We ran CCSD(T)//PBE0-D3(BJ) on the gas-phase reaction [Mg(NH2)2]2 → 2 Mg(NH2)2 (remark: not checked against measurements) and found that its reaction enthalpy for dissociation at 298 K is 260.9 kJ mol⁻¹.
When the gas-phase reaction AsH3 + NH3 → AsH2(NH2) + H2 is calculated with PBE0-D3(BJ) (remark: not checked against measurements), the ΔH_rxn at 298 K is 58.1 kJ mol⁻¹ and the ΔS of reaction at T = 298 K and p = 1 bar is -12 J/(mol K).